Simulation summary

[ωB97M-V//ωB97X-D3(BJ)] elimination of neutral H2O from gaseous GeH2(OH2)⁻ (a loosely bound anionic complex) to form GeH2⁻ (remark: not checked against measurements): D(0 K) = 0.42 eV
[ωB97M-V//ωB97X-D3(BJ)] gas-phase dissociation AlH2(OiPr)⁺ → AlH(OiPr)⁺ + H (remark: not checked against measurements): D(0 K) = 0.76 eV